Computed values

We ran r²SCAN+rVV10 on a bilayer with LaOI on top of PbFI and found that its binding energy per unit area is 9.51 meV/Å², its interlayer distance is 3.83 Å and its interfacial dipole shift is 0.0335 eV.
When Fm-3m HfC(100) on Fm-3m ZrN(100) is calculated with r²SCAN+rVV10, the W_sep is 4.25 J m-2, the minimum atom–atom distance between film and substrate is 2.26 Å and the work function of the film minus that of the substrate is 1.96 eV.
We ran r²SCAN+rVV10 on C2/m SrBi2O4 (100) covered by Fm-3m TaC (100) (remark: this method failed a lab check: work of separation) and found that its W_sep is 0.659 J m-2.
When Pnma PbBi2S4 (001) covered by Pm-3m SrTiO3 (100) is calculated with r²SCAN+rVV10, the W_sep is 0.928 J m-2, the minimum atom–atom distance between film and substrate is 2.46 Å and the interface dipole (ID) is -0.408 eV.
When the β-In0.5Ga1.5O3/β-Al0.75In0.5Ga0.75O3 heterojunction, pseudomorphic on β-In0.25Ga1.75O3(010) is calculated with a dielectric-dependent hybrid + spin-orbit coupling, the conduction band offset (second layer relative to the first layer) is 0.476 eV, the theoretical E_g(first layer) is 4.45 eV and the theoretical E_g(second layer) is 4.94 eV.
We ran r²SCAN+rVV10 on Pnna SnWO4 (010) covered by R-3c InBO3 (10-11) and found that its W_sep is 0.687 J m-2, its minimum atom–atom distance between film and substrate is 2.10 Å and its interface dipole (ID) is 0.346 eV.
When P-3m1 HfSe2 (0001) on an I-42d ZnCN2 (110) substrate is calculated with r²SCAN+rVV10 with HSE06 band edges, the valence band offset (film relative to the substrate) is 1.06 eV and the conduction band offset (film relative to the substrate) is -2.86 eV.
When Fm-3m SrS (100) on a F-43m InP (100) substrate is calculated with r²SCAN+rVV10 with HSE06 band edges, the valence band offset (film relative to the substrate) is -1.23 eV and the conduction band offset (film relative to the substrate) is 0.803 eV.
We ran r²SCAN+rVV10 on R-3m TlSbTe2 (0001) covered by Cmc21 MoP2 (111) (remark: this method failed a lab check: work of separation) and found that its W_sep is 0.537 J m-2.
We ran r²SCAN+rVV10 with HSE06 band edges on Fm-3m NaCl (100) on a F-43m GaSb (100) substrate and found that its valence band offset (film relative to the substrate) is -3.81 eV and its conduction band offset (film relative to the substrate) is 2.26 eV.
When P3112 V6C5 (0001)/Fm-3m CsH (111) is calculated with r²SCAN+rVV10 with HSE06 band edges (remark: this method failed a lab check: a barrier's change between two metals on one substrate), the n-type Schottky barrier height is 2.86 eV and the p-type Schottky barrier height is 0.364 eV.
We ran HSE06 + spin-orbit coupling on Zn0.4375Mg0.5625Te/AlSb on Zn0.4375Mg0.5625Te(110) (remark: this method failed a lab check: barrier for electrons) and found that its conduction band offset (second layer relative to the first layer) is -0.103 eV.
We ran r²SCAN+rVV10 with HSE06 band edges on P63/mmc Mg(0001) on R-3m NaErS2(10-14) (remark: this method failed a lab check: a barrier's change between two metals on one substrate; 4f levels left out) and found that its n-type Schottky barrier height is 0.542 eV and its p-type Schottky barrier height is 2.60 eV.
We ran r²SCAN+rVV10 with HSE06 band edges on Fm-3m Ag (110)/I222 Ag2BaSnSe4 (010), coincidence cell 3 (remark: this method failed a lab check: a barrier's change between two metals on one substrate) and found that its n-type Schottky barrier height is 0.871 eV and its p-type Schottky barrier height is 0.00178 eV.
When Ia-3 AgSbF6(110) on F-43m CdTe(110) is calculated with r²SCAN+rVV10, the W_sep is 0.600 J m-2, the minimum atom–atom distance between film and substrate is 2.44 Å and the interface dipole (ID) is 1.27 eV.
We ran HSE06 with r²SCAN's spin-orbit shift on InOCl on SiH and found that its theoretical E_g(bottom layer) is 2.91 eV and its theoretical E_g(top layer) is 4.25 eV.